First-principles data

Task: estimate the HSE06@PBE result for Zr2SiN4 (I-42d).
Answer: calculated E_g (direct) 2.794 eV

Q: What does GGA-PBEsol give for CaCu5-type lanthanum pentanickel (P6/mmm, No. 191) (biaxial ε_∥ = -1.5%, (11-20) plane)?
A: The net spin moment is 0.18 μB per atom.

Q: What does GGA-PBEsol give for rock-salt TiC (Fm-3m)?
A: The N(E) within ~0.2 eV of E_F is 0.150 states/eV per atom and the average v_F is 5.666 10⁵ m/s.

Task: estimate the r²SCAN result for Ag2PbGeO4 (P-3m1, No. 164) (pressure: 6 GPa).
Answer: N(E) within ~0.2 eV of E_F 0.343 states/eV per atom